Calculated properties

According to PBE0-D3(BJ)//ωB97X-D3(BJ), the gas-phase electron-impact dissociative ionization e + ZrF4(AsH3) → ZrF3(AsH3)⁺ + F + 2e (remark: not checked against measurements) has a thermodynamic threshold energy at 0 K of 12.79 eV.
According to ωB97M-V//ωB97X-D3(BJ), the gas-phase dissociative ionization e⁻ + Si(NMe2)2(OiPr) → Si(NMe2)(OiPr) + NMe2⁺ + 2 e⁻ (remark: not checked against measurements; a ground state's spin is unsure; the ion is taken intact, though it has a lower isomer) has a thermodynamic threshold energy at 0 K of 10.56 eV.
At the r²SCAN-D4//ωB97X-D3(BJ) level, O⁻ formation from gaseous AlOCl2 by electron-induced ion-pair dissociation, leaving AlCl2⁺ (remark: not checked against measurements) shows a thermodynamic threshold energy at 0 K of 11.06 eV.
According to CCSD(T)//ωB97X-D3(BJ), the gas-phase dissociative ionization e⁻ + GaH2(SiMe3) → GaH(SiMe3) + H⁺ + 2 e⁻ (remark: not checked against measurements) has a thermodynamic threshold energy at 0 K of 16.92 eV.
According to CCSD(T)//ωB97X-D3(BJ), the gas-phase dissociative ionization e⁻ + HfCpCl → HfCp + Cl⁺ + 2 e⁻ (remark: not checked against measurements; a ground state's spin is unsure; spin-contaminated) has a thermodynamic threshold energy at 0 K of 18.22 eV.
At the B2GP-PLYP-D3(BJ)//ωB97X-D3(BJ) level, the gas-phase dissociative ionization e⁻ + Me2SO2 → CH3SO2CH2 + H⁺ + 2 e⁻ (parent molecule: dimethyl sulfone) (remark: not checked against measurements) shows a thermodynamic threshold energy at 0 K of 17.94 eV.
According to B2GP-PLYP-D3(BJ)//ωB97X-D3(BJ), AlBr⁻ formation by electron attachment to gas-phase AlBrI with loss of a neutral iodine atom (remark: not checked against measurements) has a thermodynamic threshold energy at 0 K of 1.42 eV.
At the r²SCAN-D4//ωB97X-D3(BJ) level, the gas-phase electron-impact dissociative ionization e + IrOF → IrO⁺ + F + 2e (remark: not checked against measurements) shows a thermodynamic threshold energy at 0 K of 14.58 eV.
According to B2GP-PLYP-D3(BJ)//ωB97X-D3(BJ), the Fe(CO)4⁻ + C2H4⁺ ion-pair channel of gas-phase Fe(C2H4)(CO)4 under electron impact (remark: not checked against measurements; the double hybrid and the other functionals disagree; spin-contaminated) has a thermodynamic threshold energy at 0 K of 10.80 eV.
At the B2GP-PLYP-D3(BJ)//ωB97X-D3(BJ) level, dissociative electron ionisation of an isolated CH3CF=CH2 molecule into CH3CCH2⁺, atomic fluorine and 2 outgoing electrons (parent molecule: 2-fluoropropene) (remark: this method's mean absolute error is over its lab check's limit) shows a thermodynamic threshold energy at 0 K of 12.73 eV.
According to r²SCAN-D4//ωB97X-D3(BJ), the gas-phase dissociative electron attachment e⁻ + FeOBr → FeO⁻ + Br (remark: not checked against measurements) has a thermodynamic threshold energy at 0 K of 2.10 eV.
At the PBE0-D3(BJ)//ωB97X-D3(BJ) level, the process e⁻ + AlF(NH2) → AlF + NH2⁻ (dissociative attachment, gas phase) (remark: not checked against measurements) shows a thermodynamic threshold energy at 0 K of 1.85 eV.
At the ωB97M-V//ωB97X-D3(BJ) level, the gas-phase dissociative ionization e⁻ + Al(hfac) → Al⁺ + hfac + 2 e⁻ (hfac: hexafluoroacetylacetonato) (remark: not checked against measurements) shows a thermodynamic threshold energy at 0 K of 11.00 eV.
At the B2GP-PLYP-D3(BJ)//ωB97X-D3(BJ) level, the gas-phase dissociative electron attachment e⁻ + PdCl2(PMe3) → PdCl2⁻ + PMe3 (remark: not checked against measurements) shows a thermodynamic threshold energy at 0 K of -0.68 eV.
According to r²SCAN-D4//ωB97X-D3(BJ), dissociative electron ionization of gaseous (ZnBr2)2 to ZnBr2⁺, neutral ZnBr2 and 2 electrons (remark: not checked against measurements) has a thermodynamic threshold energy at 0 K of 11.31 eV.
At the PBE0-D3(BJ)//ωB97X-D3(BJ) level, the gas-phase dissociative ionization e⁻ + RuF → Ru + F⁺ + 2 e⁻ (remark: not checked against measurements; includes a large, rough spin-orbit shift; an atom's spin-orbit lowering may be too small) shows a thermodynamic threshold energy at 0 K of 21.63 eV.
According to CCSD(T)//ωB97X-D3(BJ), dissociative electron attachment to gas-phase Mn(allyl) yielding allyl⁻ and Mn (remark: not checked against measurements) has a thermodynamic threshold energy at 0 K of 0.63 eV.
According to r²SCAN-D4//ωB97X-D3(BJ), the gas-phase ion-pair formation e⁻ + Nb(NtBu)Cl3 → NbCl3⁻ + NtBu⁺ (rearranged) + e⁻ (remark: not checked against measurements; the double hybrid and the other functionals disagree) has a thermodynamic threshold energy at 0 K of 9.46 eV.
At the PBE0-D3(BJ)//ωB97X-D3(BJ) level, the gas-phase dissociative electron attachment e⁻ + ZrH(NHMe)3 → Zr(NHMe)3⁻ + H (remark: not checked against measurements) shows a thermodynamic threshold energy at 0 K of 2.96 eV.
According to r²SCAN-D4//ωB97X-D3(BJ), the gas-phase dissociative ionization e⁻ + BCl(OtBu) → B(OtBu)⁺ (as loosely held pieces) + Cl + 2 e⁻ (remark: not checked against measurements) has a thermodynamic threshold energy at 0 K of 11.30 eV.
At the ωB97M-V//ωB97X-D3(BJ) level, the gas-phase dissociative electron attachment e⁻ + Ir(NMe2)3 → Ir(NMe2)2 + NMe2⁻ (remark: not checked against measurements) shows a thermodynamic threshold energy at 0 K of 2.43 eV.
According to r²SCAN-D4//ωB97X-D3(BJ), the gas-phase dissociative ionization e⁻ + Ge(CH2tBu)Cl3 → GeCl3⁺ + CH2tBu + 2 e⁻ (remark: not checked against measurements) has a thermodynamic threshold energy at 0 K of 11.55 eV.
According to ωB97M-V//ωB97X-D3(BJ), the gas-phase electron-impact dissociative ionization e + FeOCl2 → FeCl2⁺ + O + 2e (remark: not checked against measurements; the double hybrid and the other functionals disagree) has a thermodynamic threshold energy at 0 K of 12.18 eV.
According to B2GP-PLYP-D3(BJ)//ωB97X-D3(BJ), the gas-phase dissociative electron attachment e⁻ + GeMe3(SMe) → GeMe2(SMe)⁻ + CH3 (remark: not checked against measurements) has a thermodynamic threshold energy at 0 K of 1.63 eV.
According to B2GP-PLYP-D3(BJ)//ωB97X-D3(BJ), the gas-phase dissociative ionization e⁻ + Mg(NH2)(OtBu) → Mg(OtBu) + NH2⁺ + 2 e⁻ (remark: not checked against measurements) has a thermodynamic threshold energy at 0 K of 14.58 eV.
At the B2GP-PLYP-D3(BJ)//ωB97X-D3(BJ) level, the gas-phase ion-pair formation e⁻ + MoCl5(NMe3) → MoCl5⁻ + NMe3⁺ + e⁻ (remark: not checked against measurements) shows a thermodynamic threshold energy at 0 K of 4.74 eV.
At the ωB97M-V//ωB97X-D3(BJ) level, the gas-phase dissociative ionization e⁻ + Ir(CNMe) → Ir + CNMe⁺ + 2 e⁻ (CNMe: methyl isocyanide) (remark: not checked against measurements) shows a thermodynamic threshold energy at 0 K of 13.95 eV.
At the PBE0-D3(BJ)//ωB97X-D3(BJ) level, the gas-phase dissociative electron attachment e⁻ + AlF2I → AlFI + F⁻ (remark: not checked against measurements) shows a thermodynamic threshold energy at 0 K of 3.05 eV.
At the CCSD(T)//ωB97X-D3(BJ) level, the gas-phase dissociative electron attachment e⁻ + EtOH → C2H5 + OH⁻ (parent molecule: ethanol) (remark: not checked against measurements) shows a thermodynamic threshold energy at 0 K of 2.18 eV.
According to r²SCAN-D4//ωB97X-D3(BJ), the gas-phase dissociative electron attachment e⁻ + Zr(CH2SiMe3)Cl3 → Zr(CH2SiMe3)Cl2 + Cl⁻ (remark: not checked against measurements) has a thermodynamic threshold energy at 0 K of 1.58 eV.
According to B2GP-PLYP-D3(BJ)//ωB97X-D3(BJ), the gas-phase ion-pair formation e⁻ + TiCl(OMe)3 → Ti(OMe)3⁺ + Cl⁻ + e⁻ (remark: not checked against measurements) has a thermodynamic threshold energy at 0 K of 7.33 eV.
According to B2GP-PLYP-D3(BJ)//ωB97X-D3(BJ), the gas-phase dissociative ionization e⁻ + SnMe3(SMe) → SnMe3 + SMe⁺ + 2 e⁻ (remark: not checked against measurements) has a thermodynamic threshold energy at 0 K of 12.23 eV.